Calculated properties

compound  symmetry  system  functional  remark  result  lab value
rhombohedral ScAsO3  R3m, no. 160  -  rSCAN  -  computed band-gap energy 4.56 eV  -
trigonal In3CuRh2La3  P31m, no. 157  neutral antisite lanthanum on the indium sublattice, 27-atom cell  r2SCAN  -  density of states N(E) averaged over approximately EF ± 0.4 eV 0.603 states/eV per atom  -
BaCaAu2  P4/mmm  -  PBEsol  -  density of states N(E) averaged over approximately EF ± 0.4 eV 0.643 states/eV per atom  -
1T-titanium(IV) sulfide  -  cerium dopant on a titanium site, 1 in 9  HSE06+D3(BJ)  -  computed width of the largest electronic gap close to EF 0.773 eV; computed highest occupied to lowest unoccupied eigenvalue gap 0.773 eV  undoped TiS2 (C6 (CdI2 type), P-3m1): optical gap = 0.7 eV (298 K, near-stoichiometric, slightly Ti-rich)
orthorhombic Al2Au5Mg  Cmmm, no. 65  -  optPBE-vdW  -  formation energy from the elements -0.34 eV per atom  -
VRh  P4/mmm  W substituting for V, 1 in 16  SOGGA  -  density of states N(E) averaged over approximately EF ± 0.4 eV 1.063 states/eV per atom  -
orthorhombic CoScP(010) surface  Pnma, no. 62  7.4 Å film  PBEsol+DMFT  -  largest persistent d-electron local moment in the paramagnet 0.168 Bohr magnetons; maximum instantaneous local moment of a d shell 1.402 Bohr magnetons  -
Sr5Ta3SbO15  P3m1  -  r2SCAN  doubtful: the cell and its end members may not have kept one structure  Sr5Ta4O15–Sr5Sb4O15 mixing energy (P-3m1 endmembers as reference) -1.126 meV per atom  -
orthorhombic Fe11Si  Cmmm, no. 65  -  r2SCAN  doubtful  compression modulus 173 GPa  -
MgCu2SnTe4  I-42m  Pb substituting for Sn, 1 in 4  PBEsol  -  substitution energy E_sub 0.44 eV  -
monoclinic InLuI6  C2, no. 5  atomically thin sheet, 1 layer  mBEEF  -  computed smallest valence-to-conduction band gap at the same k-point 2.328 eV  -
potassium hexafluoroiridate(V)  -  (11-20) thin film, about 8 Å thick (on the ordered crystal's own axes), with Br for the outermost F  LDA  -  computed smallest valence-to-conduction band gap at the same k-point 0.273 eV  -
monoclinic ZrMnNa2Se4  P2/m, no. 10  neutral zirconium self-interstitial, 32-atom cell, from the pure elements  PBEsol  not the ground state  formation enthalpy -1.00 eV  -
monoclinic Ga3N2P(100) surface  C2, no. 5  10.1 Å film  OFR2  doubtful: it includes the strain energy of another functional's geometry  E_surf 0.98 J/m2  -
tetragonal AlAg4Mg3  I4/mmm, no. 139  -  HSE12s  -  density of states N(E) averaged over approximately EF ± 0.4 eV 0.213 states/eV per atom  -
triclinic SnZnCu2SSe3  P1, no. 1  chlorine dopant on a sulfur site, 1 in 4  optB86b-vdW  -  computed width of the largest electronic gap close to EF 0.300 eV; computed highest occupied to lowest unoccupied eigenvalue gap 0.000 eV  Cu2ZnSn(S0.25Se0.75)4 (alloy, kesterite, I-4): optical gap = 1.1 eV (film, solar cell absorber, S/(S+Se) ratio by EDS, external quantum efficiency)